Simulation summary

formula	space group	system	theory	remark	result
thermal (plasma-free) ALD of Ir on Ir(100), Ir(acac)(CO)2 + NH3 chemistry	-	doses: 10 Pa for 2 s then 100 Pa for 10 s, with 5 s purges, acac: acetylacetonate	a mean-field microkinetic model on optB88-vdW//rev-vdW-DF2 (worse than guessing on published processes)	this model missed its lab check; the model has no sink for the precursor's carbon, so any that stays limits growth; saturation is unsure, as dense layers rebuild the surface; no growth of Ir, with solid C favoured; that may be false, as this functional puts deposition too far uphill; the cycles swing, perhaps falsely, and their mean is taken	net number of Ir atoms deposited per unit area per cycle at 300 °C 0.10 atoms/nm²
alpha-Al2O3	R-3c, rhombohedral	complex formed by a Zn-on-Al substitution and the H interstitial, charge +2, spin 1, about C1 symmetry, nucleus: O with 4 Al at 1.88 to 2.03 Å, 4.46 Å from the atom with the most spin	r2SCAN on HSE06 geometries	-	quadrupolar coupling constant χ of oxygen-17 -1.46 MHz; atomic spin population (Voronoi partitioning) 0.186 electrons
gas-phase dissociative electron attachment e⁻ + CrO2Et2 → Cr(O)Et2⁻ + O	-	-	r2SCAN-D4//ωB97X-D3(BJ)	not checked against measurements; the double hybrid and the other functionals disagree	thermochemical threshold Eth(0 K) 4.51 eV
bare Pnma-NiSi(010) (shortest cell edge along b)	-	C atom (bonded to H, N and C, and to Si of the surface) of intact adsorbed pyrrole, adsorbed at a surface density of 0.89 × 10¹⁴ per cm²	r2SCAN+rVV10	the thin slab distorts; the surface is metastable, as it has a lower form	C-H bond distance 1.09 angstrom; C-N bond distance 1.54 angstrom; C–C bond length 1.57 angstrom; d(C–Si_surf) 1.93 angstrom; height above the topmost non-hydrogen atom of the adsorbate-free surface 1.6 angstrom
gas-phase reaction Sb(N(CH3)2)3 + Al(CH3)3 → Sb(N(CH3)2)2(CH3) + Al(N(CH3)2)(CH3)2	-	-	PBE0-D3(BJ)//ωB97X-D3(BJ)	not checked against measurements	ΔH‡ (298 K, singlet path, vs. separated reactants) -21.2 kJ mol⁻¹
SiO2(101) (α-cristobalite, single SiOH: 4.9 nm⁻²)	-	O atom (bonded to C and Zr; accepting an H bond from O; one of 4 alike) of intact adsorbed Zr(OEt)4, adsorbed at a surface density of 0.61 × 10¹⁴ per cm²	r2SCAN+rVV10	-	O-C bond distance 1.43 angstrom; O-Zr bond distance 2.00 angstrom; H···A contact length of the accepted hydrogen bond (D = O) 1.75 angstrom; height above the topmost non-hydrogen atom of the adsorbate-free surface 1.3 angstrom
oxygen impurity at the CSL Σ5 (310)[001] symmetric tilt boundary in fcc gold	-	one segregated atom for every 0.54 nm² of boundary	r2SCAN meta-GGA	only its sign was checked against measurements; may depend strongly on the coverage	effect of solute on work of separation, per solute atom, Rice-Wang (positive = cohesion-enhancing, negative = embrittling), ground-state solute site on either fracture surface -0.88 eV; change in ideal work of separation per area, solute in its most stable free-surface site on either side -0.26 J m-2
a free-standing (111) film of 6 cation layers cut from monoclinic (P21/c) ZrO2	-	bare, doped with 2 Y for Zr and 1 O vacancy per 49 Å² cell, dopants in the second cation layer	PBEsol on r2SCAN+rVV10 geometries	not checked against measurements	ΔE_sol (host + bixbyite Y2O3 → doped host + monoclinic ZrO2) 0.098 eV per Y; Δ(E_vac,near − E_vac,far) on doping (faces near to and far from the dopants) -0.67 eV